## gamma-O5Ti3
r2SCAN+DMFT at 600 K with no U on the anions, paramagnetic results
lowest plasmon energy ħω_p from DMFT (highest-conductivity or averaged polarization): 1.71 eV

## LaIr2O6 [P-31m]
r2SCAN+DMFT at 600 K with no U on the anions, paramagnetic results
remark: as a metal, which may be false
lowest plasmon energy ħω_p from DMFT (highest-conductivity or averaged polarization): 1.22 eV